At the r²SCAN level, the Y-Rh-Zn compound Y$_{2}$Rh$_{3}$Zn (P6$_{3}$/mmc) shows a unscreened plasma energy of free electrons of 3.35 eV, a least unscreened plasma energy over polarisations of 3.29 eV, a plasmonic quality −ε1/ε2 at 633 nm of 0.09, a sunlight absorbed by an opaque piece of 39 %, a daylight through a 10 nm film of 20 % and a width of hyperbolic range of 0.00 eV.